Crystal; Symmetry; Case; Method; Cell volume per atom [Å³ per atom]
In2Cu; P-3m1; -; PET-OMat-S (machine-learned potential); 21.0
Mg4Ni3; C2/m; (001) plane strained biaxially by -4.5%; DFT (PBEsol); 15.4
AgCuAl2; Pmm2; uniaxial [001] strain of +3%; DFT (PBE); 15.5
1T-stannic sulfide; -; at 4.5 GPa; PBE+D3(BJ); 20.3
CoMn; P-6m2; -; SevenNet-l3i5 (machine-learned potential); 10.3
HfTeF2; P4/mmm; +1% biaxial strain in the (001) plane; DFT (PBEsol); 23.5
TaNbRu5Pt; Pmm2; -1% biaxial strain in the (001) plane; DFT (PBEsol); 14.3
Ag5As; R32; (0001) plane strained biaxially by +1.6%; DFT (PBEsol); 17.2
Ag7In5; Imm2; -; PET-OMat-S (machine-learned potential); 20.4
AgCuPdSn; R3m; at 12 GPa; PET-OMAD-S (machine-learned potential); 14.7
MgAl3B8; Pmmm; -; DFT (PBEsol); 8.6
Si5C2Ge3; I-4m2; (001) plane strained biaxially by +3%; DFT (PBEsol); 16.6